## Rb2FeBr5 in I4mm, no. 107
PBE0-1/3 results
remark: not the ground state
volume per atom: 37.6 Å3/atom

## PbSrSc4O8 in P-31m, no. 162
HSE06 results
volume per atom: 16.6 Å3/atom

## Mg4GaIn5 in P4/mmm, no. 123
SevenNet-0 (machine-learned potential) results
formation energy per atom: -0.05 eV/atom

## Cu2Sb-type manganese aluminum germanide in P4/nmm, no. 129, +1% [100] uniaxial strain, lateral dimensions fixed
PBEsol results
magnetic moment: 0.59 μB/atom
expt.: unstrained MnAlGe (Cu2Sb type, P4/nmm): saturation moment per atom = 0.567 μB